Calculations on Fe on Ga's site with added H near the interface of amorphous SiO2 on amorphous InGaZnO4 (2.6 Å into the amorphous InGaZnO4 from interface 1) with r2SCAN (remark: one site in one model; one charge is only metastable; the glass itself may hold the carrier; not checked against measurements) yield a thermodynamic transition level ε(+1/0) relative to the valence band maximum of amorphous InGaZnO4 of 2.38 eV.
With DD-r2SCAN, we obtain for the nickel interstitial (Ni_{i}) in monoclinic HfO2 in P2_1/c (net spin 1 μB at charge +3 and 0 μB at charge +2) (remark: the host also self-traps holes; such values missed their lab check) a vertical emission energy for recombination of a valence band hole with the defect in charge state +2 of 0.22 eV and a vertical excitation energy from the VBM to the defect level, initial charge state +3 of 2.02 eV.
With r2SCAN, we obtain for the iodine interstitial (I_{i}) in cubic Pt in Fm-3m (most stable site, I next to 9 Pt, host Pt displaced off the lattice sites, I taken from HI with release of H2) (remark: not checked against measurements; run without spin, though r2SCAN would give the crystal moments; the small cell strains the interstitial, raising its energy) a solution energy without ZPE correction of 7.52 eV and a solution energy E_sol including zero-point energy of 7.55 eV.
Calculations on a Ga atom (bonded to 4 O; 1.79 Å from the defect) at an O vacancy (charge +2; the missing O was bonded to 2 Ga and 1 Zn; nearest metals Ga at 1.8 Å, Zn at 2.5 Å, Ga at 2.6 Å, Ga at 2.7 Å and Ga at 3.4 Å) in amorphous GaZnO_x (Ga/Zn = 1/1) with r2SCAN (remark: such values missed their lab check; a learned potential made the glass; includes a lasting rearrangement of the glass) yield a C_Q(⁷¹Ga) of 24.0 MHz and an electric field gradient asymmetry parameter of 0.43.
Calculations on a boron interstitial (B_{i}) in cubic BN in F-43m (net spin 1 μB at charge 0 and 0 μB at charge -1) with r2SCAN (remark: this method missed its lab check) yield a (0/−1) acceptor level above the valence band of 3.95 eV and a (0/−1) acceptor level below the conduction band of 1.04 eV.
Calculations on an N atom (in C7H12NOZr; bonded to 2 C and Zr, and to Zr of the surface) of the adsorbed product of the step O-Zr(C5H5)(NMe2)2* + H2O → O-Zr(C5H5)(NMe2)(OH)* + HNMe2 (earlier: ZrCp(NMe2)3 binds at O-H and loses NMe2 as HNMe2) on hydroxylated m-ZrO2(-111) at a bridging OH coverage of 4.5 nm⁻² (coverage 0.75 per nm²) with PBEsol ΔSCF on r2SCAN+rVV10 geometries (remark: not checked against measurements; the product may have lower forms) yield a N 1s CLS relative to gas-phase ZrCp(NMe2)3 reference (N bonded to 2 C and Zr, mean over 3 atoms) of -0.15 eV.
Calculations on gold diffusing by the vacancy mechanism in orthorhombic RhSi in Pnma (on Rh's site, paired with a vacancy of Rh, axes b < a < c) with PBEsol on r2SCAN geometries (remark: the same calculation in r2SCAN missed its lab check; an upper bound) yield an activation energy of diffusion at a fixed vacancy concentration of 2.74 eV.
Calculations on a pair made of a substitutional tin impurity at the gallium site and the fluorine interstitial (Sn_{Ga}–F_{i}) in wurtzite GaN (charge +1, spin 1/2, about C1 symmetry, nucleus: Ga with 4 N at 1.94 to 1.95 Å, 1.95 Å from the atom with the most spin) with DD-PBE0 on HSE06 geometries (remark: the isotropic part lacks core polarization) yield a Fermi contact term for ⁶⁹Ga of -72.3 MHz and an axial hyperfine coupling constant b of ⁶⁹Ga (with A∥ = a + 2b) of -1.78 MHz.
With r2SCAN, we obtain for cleavage along the (10-11) plane of hexagonal Mg in P6_3/mmc (cut between atomic planes 2.02 Å apart) a normal traction T_n at rigid opening δ = 1.05 Å of 7.63 GPa, a normal traction T_n at rigid opening δ = 1.4 Å of 5.77 GPa, a normal traction T_n at rigid opening δ = 1.9 Å of 3.40 GPa, a normal traction T_n at rigid opening δ = 2.6 Å of 1.52 GPa and a normal traction T_n at rigid opening δ = 3.6 Å of 0.50 GPa.
With r2SCAN, we obtain for cubic InAs in F-43m (in biaxial tension in (100), equal strains in the plane, free along its normal) a length of the most stretched In–As bond at 21% biaxial strain of 2.823 Å and a length of the most stretched In–As bond at 22% biaxial strain of 2.759 Å.
With rev-vdW-DF2, we obtain for the TiSi(210) slab with one Ga atom substituted at the Si site 3.4 Å below its Si/Ti-terminated surface (axes b < c < a) (remark: this method missed its lab check on pure metals) an E_subst for Ga replacing Si, with μ(Ga) = E(GaH3, gas) − (3/2)E(H2, gas) and μ(Si) = E(solid Si) per atom of -0.82 eV and an impurity segregation energy, E(this site) − E(same site type 5.0 Å deep) of 0.07 eV.
Calculations on adsorbed CH3CHI on Rh(111) bearing 1.3 preadsorbed 1,1,1,5,5,5-hexafluoroacetylacetonate (hfac) groups per nm² (1.57 nm² cell, hfac: hexafluoroacetylacetonate) with rev-vdW-DF2 yield a q_Bader(ads) of 0.20 e, an adsorption-induced work function shift Δφ of -0.49 eV and a highest unscaled harmonic adsorbate frequency ω_max of 2973 cm⁻¹.